According to r2SCAN+rVV10 on r2SCAN geometries, the recoil ejection of HfCl from the surface of reconstructed clean m-HfO₂(001) surface, subsequently with O exchanged for 2 Cl (2.8 per nm²) (kick along the outward normal to the group HfCl as a whole with ligands that it shared with its neighbours, which has 5 Hf-O, 1 Hf-Cl and 1 Cl-Hf bonds to the surface and whose Hf lies 3.62 Å below the highest atom, 1.06 nm² cell at 0 K) (remark: not checked against measurements) has an energy to remove a neutral HfCl fragment to infinity without any relaxation of 21.48 eV.